{"compound": "(2×1)-reconstructed Si(100) surface with each dimer atom capped by a single H", "system": "band of the N-C stretch of CH2 bonded to C and N (mixed with the N-C stretch of CH3 bonded to N; skeletal bend at Si bonded to N and three Si; one mode per cell) at the reacting site after the step Si-H* + Hf(NEtMe)4 → Si-NEtMe* + HfH(NEtMe)3, cell area 1.2 nm²", "method": "PBEsol", "remark": "not checked against measurements; the product may have lower forms; rough, from few k-points", "IR intensity per cell summed over both in-plane directions [km/mol]": 160}
{"compound": "α-cristobalite SiO2(101) surface with 4.9 single silanol groups per nm²", "system": "band of the Si-O stretch of OH bonded to Si (mixed with the motion of the slab's own bonds; the lower in wavenumber of 2 such; one mode per cell) at the reacting site after the step O-H* + Hf(MeCp)2Me(OMe) → O-Hf(MeCp)2(OMe)* + CH4, cell area 1.6 nm²", "method": "r²SCAN+rVV10", "remark": "not checked against measurements; the product may have lower forms", "infrared intensity per cell for polarization perpendicular to the surface [km/mol]": 72}